Calculated properties

RhRuTaMg (F-43m) | PBEsol with spin–orbit coupling | T<sub>c</sub> using a Morel–Anderson pseudopotential μ* of 0.10: 0.00 K | T<sub>c</sub> using a Morel–Anderson pseudopotential μ* of 0.16: 0.00 K
AlLaSi<sub>2</sub> (P-3m1) | DFT-r2SCAN | T<sub>c</sub> using a Morel–Anderson pseudopotential μ* of 0.10: 0.73 K | T<sub>c</sub> using a Morel–Anderson pseudopotential μ* of 0.16: 0.00 K
AuPdYSi<sub>2</sub> (I-4m2) | DFT-r2SCAN | T<sub>c</sub> using a Morel–Anderson pseudopotential μ* of 0.10: 0.20 K | T<sub>c</sub> using a Morel–Anderson pseudopotential μ* of 0.16: 0.00 K
Zr<sub>4</sub>N<sub>5</sub> (C2/m) | DFT-r2SCAN | T<sub>c</sub> using a Morel–Anderson pseudopotential μ* of 0.10: 11 K | T<sub>c</sub> using a Morel–Anderson pseudopotential μ* of 0.16: 5.4 K